First-principles data

Formula; Case; Method; Remark; Potential energy relative to the slab at rest and the projectile at infinity [eV]
β-Si3N4(0001) with 6.0 OH and 6.0 NH per nm²; one impact of a neutral 25 eV Ar atom, incident along the normal, on a line that passes 1.51 Å from H 1.1 Å above the top and 0.44 Å from H 0.5 Å above the top, slab at 0 K, at the moment of the greatest force on the projectile; r2SCAN; "not checked against measurements; one trajectory, not a mean"; 9.90
bare Al(100); one impact of a neutral 25 eV Ar atom, incident along the normal, on a line that passes 1.06 Å from Al at the top and 1.96 Å from Al at the top, slab at 0 K, at the moment of the greatest force on the projectile; PBEsol on r2SCAN geometries; "not checked against measurements; one trajectory, not a mean"; 8.48
Si(100)-(2×1), with one F on each dimer atom; one impact of a neutral 15 eV Ar atom, incident along the normal, aimed at a point 0.1 Å from the middle of the widest gap between the top atoms, on a line that passes 1.89 Å from Si 1.2 Å below the top and 0.15 Å from Si 2.5 Å below the top, slab at 0 K, at the moment of the greatest force on the projectile; PBEsol on r2SCAN geometries; "not checked against measurements; one trajectory, not a mean"; 8.21
initially bare Cu(111) after adding 9.1 Cl per nm²; one impact of a neutral 35 eV Ar atom, incident along the surface normal, on a trajectory passing 0.84 Å from the Cl atom 1.6 Å above the top and 0.17 Å from the Cu atom 0.4 Å below the top, substrate at 0 K, at the moment of maximum force on the projectile; r2SCAN; "not checked against measurements; one trajectory, not a mean"; 13.01
fluorinated monoclinic HfO₂(1̄11) surface with 18.3 F atoms per nm²; one impact of a neutral 50 eV Ar atom, normal incidence, aimed 0.1 Å from the highest Hf atom, on a line passing 0.54 Å from an F 1.8 Å above the top and 0.10 Å from an Hf at the top, slab at 0 K, at the moment of greatest force on the projectile; PBEsol on r2SCAN geometries; "not checked against measurements; one trajectory, not a mean"; 16.00
GaN(0001), with three Cl for every four top Ga atoms; one impact of a neutral 5 eV H atom, incident along the normal, aimed at a point 0.1 Å from the highest Ga atom, on a line that passes 1.78 Å from Cl 1.8 Å above the top and 1.85 Å from Cl 1.8 Å above the top, slab at 0 K, at the moment of the greatest force on the projectile; r2SCAN; "not checked against measurements; one trajectory, not a mean"; 4.71
monolayer of MoS2; one impact of a neutral 25 eV O atom, incident along the normal, on a line that passes 1.44 Å from S at the top and 1.89 Å from S at the top, slab at 0 K, at the moment of the greatest force on the projectile; r2SCAN; "not checked against measurements; one trajectory, not a mean"; 4.13
amorphous SiO₂ with 1.4 free OH groups per nm²; one impact of a neutral 5 eV Cl atom, incident along the normal, aimed at a point 0.1 Å from the highest Si atom, on a line that passes 1.28 Å from O at the top and 1.96 Å from H 0.1 Å above the top, slab at 0 K, at the moment of the greatest force on the projectile; r2SCAN+rVV10 on r2SCAN geometries; "not checked against measurements; one trajectory, not a mean; a learned potential made the glass"; 2.39
clean W(100); one impact of a neutral 25 eV He atom, normal incidence, impact parameter 1.63 Å to a topmost W and 1.06 Å to a second W 1.5 Å below the top, T = 0 K, at maximum force on the projectile; PBEsol on r2SCAN geometries; "not checked against measurements; one trajectory, not a mean"; 21.77
single-layer WSe₂; one impact of a neutral 25 eV Xe atom, normal incidence, impact parameter 0.51 Å to a topmost Se and 1.48 Å to W at 1.7 Å below the top, T = 0 K, at maximum force on the projectile; PBEsol on r2SCAN geometries; "not checked against measurements; one trajectory, not a mean"; 10.30
unsupported monolayer graphene; one impact of a neutral 25 eV Xe atom, normal incidence, impact parameters 1.10 Å and 1.11 Å to two topmost C atoms, T = 0 K, at maximum force on the projectile; r2SCAN; "not checked against measurements; one trajectory, not a mean"; 9.85
Mo(110)-(2×1)-O, 0.5 ML O in threefold hollow sites; one impact of a neutral 35 eV Ar atom, impact along the surface normal, aimed at 0.1 Å from the centre of the broadest gap between the top-lying atoms, b = 1.57 Å relative to Mo 0.1 Å below the top and b = 1.60 Å relative to Mo 0.1 Å below the top, slab at 0 K, at the peak of the force on the projectile; r2SCAN+rVV10 on r2SCAN geometries; "not checked against measurements; one trajectory, not a mean"; 18.44
clean TiN(100) surface; one impact of a neutral 5 eV O atom, incident along the normal, aimed at a point 0.1 Å from the highest Ti atom, on a line that passes 0.10 Å from Ti 0.2 Å below the top and 0.10 Å from N 2.2 Å below the top, slab at 0 K, at the moment of the greatest force on the projectile; PBEsol on r2SCAN geometries; "not checked against measurements; one trajectory, not a mean"; 4.03
reconstructed amorphous Al₂O₃ with F; one impact of a neutral 15 eV Ar atom, normal incidence (polar angle 0°), impact parameter 0.1 Å to the highest atom (F), 0.07 Å to F 1.3 Å above the top and 0.98 Å to Al at the top, slab temperature 0 K, at the force maximum on the projectile; r2SCAN+rVV10 on r2SCAN geometries; "not checked against measurements; one trajectory, not a mean; a learned potential made the glass"; 6.09
single-layer WS₂; one impact of a neutral 25 eV Ar atom, normal incidence, impact parameter 1.08 Å to a topmost S and 1.12 Å to W at 1.6 Å below the top, T = 0 K, at maximum force on the projectile; RPBE on r2SCAN geometries; "not checked against measurements; one trajectory, not a mean"; 11.24
monolayer hexagonal BN (h-BN), freestanding; one impact of a neutral 35 eV Ar atom, incident along the normal, aimed at a point 0.1 Å from the highest B atom, on a line that passes 0.10 Å from B at the top and 1.38 Å from N at the top, slab at 0 K, at the moment of the greatest force on the projectile; HSE06 on r2SCAN geometries; "not checked against measurements; one trajectory, not a mean"; 17.25
pristine Si₀.₅Ge₀.₅(100) in the p(2×2) asymmetric-dimer configuration; one impact of a neutral 5 eV H atom, incident along the normal, aimed at a point 0.1 Å from the highest Si atom, on a line that passes 0.10 Å from Si 0.9 Å below the top and 1.97 Å from Ge 3.1 Å below the top, slab at 0 K, at the moment of the greatest force on the projectile; PBEsol on r2SCAN geometries; "not checked against measurements; one trajectory, not a mean"; 4.72